First-principles data

- V_O–2H complex near the interface of a-Al2O3 on a-SiO2, 2.1 Å into the a-Al2O3 from interface 1: HISS (remark: one site in one model; shallow levels aren't counted; the passivant doesn't stay bonded at the defect) stable charge state at the a-Al2O3 VBM 4 e, q at E_F = E_CBM of amorphous Al2O3 0.00 e